Simulation summary

ordered Sn₀.₅Ge₀.₂₅Si₀.₂₅O₂ (Cmm2, #35), In on the Sn site (In_Sn) (site 1 of 2), 1 out of 8 / PBE / unit cell dimension a 6.513 angstrom / lattice constant b 6.499 angstrom / lattice parameter c 6.074 angstrom / average bond length at the dopant site (6 nearest neighbors) 2.130 angstrom / ΔV_atom/V_atom 0.643 %
Mo2S2SeTe (P3m1), N substituting for Se (site 1 of 2), 1 in 6 / r²SCAN+rVV10 / unit cell dimension a 3.280 angstrom / average bond length at the dopant site (3 nearest neighbors) 1.988 angstrom / ΔV_atom/V_atom -0.934 %
germanium triphosphide (R3̄m, #166) / r2SCAN / density of states within about 0.4 eV of the Fermi energy 0.199 states/eV per atom
titanium orthosilicate (Imm2, #44), (110)-oriented surface, slab thickness = 4.9 Å / HSE06 / ionization potential (IP) 7.03 eV